Within r2SCAN+rVV10+SOC, Mo₂Re₂S₅Te₃ (Pm) (remark: doubtful: it includes the strain energy of another functional's geometry) is found to have an enthalpy of formation of -0.48 eV per atom.
Within DFT (r2SCAN), CaMgSb2 (Pmmn) is found to have an enthalpy of formation of -0.78 eV per atom.
Within WC, CrWB₈ (Pmmm) (remark: doubtful: it includes the strain energy of another functional's geometry) is found to have an enthalpy of formation of -0.22 eV per atom.
ScInGaAlN₄ (Pm) was studied in DFT-PBEsol, where its enthalpy of formation equals -0.89 eV per atom.
Within vdW-DF-cx, AgCuNiSn (Ama2) (remark: doubtful: it includes the strain energy of another functional's geometry) is found to have an enthalpy of formation of -0.04 eV per atom.
La₃Au₂Si₄ (C2/m) was studied in DFT-PBEsol, where its enthalpy of formation equals -0.88 eV per atom.
Within PET-MAD-S 1.6 (machine-learned potential), Ti₂NbGe (P2₁/m) is found to have an enthalpy of formation of -0.39 eV per atom.
Within DFT (r2SCAN), Al₂Se₅ (C2/m) (remark: doubtful: it includes the strain energy of another functional's geometry) is found to have an enthalpy of formation of -0.68 eV per atom.
BiSeO3Cl (P212121) was studied in r2SCAN+D3(BJ) (remark: doubtful: it includes the strain energy of another functional's geometry), where its enthalpy of formation equals -1.13 eV per atom.
BaSrZn₂O₄ (Amm2) was studied in hybrid DFT (HSE06), where its enthalpy of formation equals -2.11 eV per atom.
Mo₂Pt₄Ni₃ (C2/m) was studied in rVV10 (remark: doubtful: it includes the strain energy of another functional's geometry), where its enthalpy of formation equals -0.20 eV per atom.
Fe5Pt2Ni5 (C2/m) was studied in DFT (r2SCAN) (remark: doubtful: it includes the strain energy of another functional's geometry), where its enthalpy of formation equals -0.14 eV per atom.
zeta-Cu₁₀Sn₃ (P6₃/m) was studied in BEEF-vdW (remark: doubtful: it includes the strain energy of another functional's geometry), where its enthalpy of formation equals 0.03 eV per atom.
SrMg₂Rh (Cmcm) was studied in DFT (r2SCAN), where its enthalpy of formation equals -0.33 eV per atom.
Within LAK, CaIrAl₃Ga₃ (P4mm) (remark: doubtful: it includes the strain energy of another functional's geometry) is found to have an enthalpy of formation of -0.46 eV per atom.
Within DFT (LDA), BeAg₂SiTe₂Se₂ (C2) is found to have an enthalpy of formation of -0.22 eV per atom.
Within MS-PBEl, AgPd5InSb (I4mm) is found to have an enthalpy of formation of -0.32 eV per atom.
Rb₆Li₂Ag₄Bi₃Sb (Cm) was studied in DFT (r2SCAN), where its enthalpy of formation equals -0.37 eV per atom.
Mg₈CuAuO₁₀ (P4/m) was studied in DFT-PBEsol, where its enthalpy of formation equals -2.22 eV per atom.
La₄Se₃S₅ (P1) was studied in DFT (r2SCAN), where its enthalpy of formation equals -2.11 eV per atom.
La8Al2Sb2Se3S (C2/m) was studied in vdW-DF2 (remark: doubtful: it includes the strain energy of another functional's geometry), where its enthalpy of formation equals -1.39 eV per atom.
BaPbFeNbO6 (F-43m) was studied in DFT (LDA) (remark: doubtful: it includes the strain energy of another functional's geometry), where its enthalpy of formation equals -2.53 eV per atom.
W₄Se₅Te₃ (Cm) was studied in r2SCAN+D3(BJ), where its enthalpy of formation equals -0.40 eV per atom.
CsRbNaAs (P6₃mc) was studied in WC (remark: doubtful: it includes the strain energy of another functional's geometry), where its enthalpy of formation equals -0.34 eV per atom.
Within r2SCAN+SOC, Ca₂Pd₃Ga (R3̄m) (remark: doubtful: it includes the strain energy of another functional's geometry) is found to have an enthalpy of formation of -0.81 eV per atom.
Within PET-OMat-S (machine-learned potential), Ti₆RuFe (I4/mmm) is found to have an enthalpy of formation of -0.26 eV per atom.
MgCd₂Zn₅O₈ (Pm) was studied in DFT-PBEsol, where its enthalpy of formation equals -1.50 eV per atom.
Within DFT (r2SCAN), Mg₂InN (R3̄m) is found to have an enthalpy of formation of -0.56 eV per atom.
Within DFT (LDA), Sc₃Pd₂Zn (P4/mmm) (remark: doubtful: it includes the strain energy of another functional's geometry) is found to have an enthalpy of formation of -0.74 eV per atom.
Within DFT-PBEsol, Y₃SnGe₃ (Cmcm) is found to have an enthalpy of formation of -0.88 eV per atom.
Within r2SCAN+D3(BJ), W₃ZrS₆Te₂ (Imm2) is found to have an enthalpy of formation of -0.87 eV per atom.
Sr₂AlPbBi₄ (Pmma) was studied in DFT-PBEsol, where its enthalpy of formation equals -0.40 eV per atom.